Computed values

| Crystal | Case | Method | Remark | Result |
|---|---|---|---|---|
| aqueous cleavage of the Si-O bond of Si(OH)3-OB(OH)3⁻ (a cluster model of borosilicate glass) by HF2⁻ with NH4⁺ | 3 further explicit waters, etchant at 1 mol/L, its parts already together, associative path | ωB97M-V/SMD//B3LYP-D4 | this method missed its lab check | electronic energy of the entrance-channel complex relative to the separated-reactant asymptote -77.8 kJ mol⁻¹; E<sub>el</sub>(TS1, Si-F formation) − E<sub>el</sub>(separated reactants) -41.6 kJ mol⁻¹; electronic energy of INT1 (adduct) relative to the isolated reactants -62.0 kJ mol⁻¹; E<sub>el</sub>(TS2, H transfer) − E<sub>el</sub>(separated reactants) -30.6 kJ mol⁻¹; electronic energy ΔE of intermediate 2 (adduct) referenced to the free reactants -68.1 kJ mol⁻¹; third-step (Si–O bond scission) transition-state electronic energy relative to the reactants at infinite separation -61.9 kJ mol⁻¹ |
| HF-mediated Si–O bond scission in the SiO<sub>2</sub> model cluster Si(OH)<sub>3</sub>-OSi(OH)<sub>3</sub> in water | no further explicit waters, etchant at 1 mol/L, associative path | ωB97M-V/SMD//B3LYP-D4 | this method missed its lab check | electronic energy of the entrance-channel complex relative to the separated-reactant asymptote -36.1 kJ mol⁻¹; electronic energy of the first saddle point (Si–F bond making with H transfer) relative to the separated-reactant asymptote 42.3 kJ mol⁻¹; electronic energy of the intermediate adduct with respect to the isolated reactants -46.4 kJ mol⁻¹; E<sub>elec</sub>(TS2, Si–O breaking and H transfer) − E<sub>elec</sub>(separated reactants) 47.4 kJ mol⁻¹; electronic energy ΔE of the product complex referenced to the free reactants -55.1 kJ mol⁻¹ |